DFT results

With PBE0@PBE, we obtain for the rock-salt TlBr(001) surface (13.5 Å film) an electron affinity of 2.3 eV.